Computed values

| Crystal | Symmetry | System | Theory | Result |
|---|---|---|---|---|
| NaSbO2(OH)2 | P21/c | - | r²SCAN+rVV10 | mean atomic volume 10 Å^3/atom |
| ClCrI5Rb3 | Amm2 | transition: Néel | PBE linear response, mean field | linear-response MFA antiferromagnetic transition temperature T_N 39 K |
| Sm2Rh15 | R-3m | - | GGA-PBE | calculated density 11.22 g/cm³; energy relative to competing phases 50 meV per atom; total DOS at the Fermi energy 0.99 per eV per atom |
| AlPtSc | P6_3/mmc | - | r²SCAN | calculated density 8.62 g/cm³; energy relative to competing phases 71 meV per atom; cohesive energy per atom 5.59 eV per atom; total DOS at the Fermi energy 0.39 per eV per atom |
| ordered Ga0.5Al0.5N | P3m1 | - | GGA-PBE | mean atomic volume 11 Å^3/atom |
| Ba2IrO6Sc | Fm-3m | - | r²SCAN | calculated density 7.47 g/cm³; energy relative to competing phases -76 meV per atom; cohesive energy per atom 5.87 eV per atom; total DOS at the Fermi energy 0.28 per eV per atom |
| Y6Cu3Si7Br2 | P3m1 | - | GGA-PBE | mean atomic volume 22 Å^3/atom |
| ReOF2 | Cc | - | a study of an altermagnet's splitting in HSE06 (with r²SCAN's k-mesh correction) | HSE06 mean altermagnetic band splitting 0.024 eV |
| Cl6K2MnPd | P2_1/c | - | r²SCAN+U | magnetic moment 0.3 μB/atom |
| Ba5Ca | P63/mmc | - | r²SCAN | magnetic moment 0.1 μB/atom |
| La4Sn2BrCl3 | P3m1 | - | HSE | calculated lowest direct bandgap 0.86 eV |
| Ba2CrTcO6 | P63mc | - | r²SCAN+U | calculated electronic band gap 0.0 eV |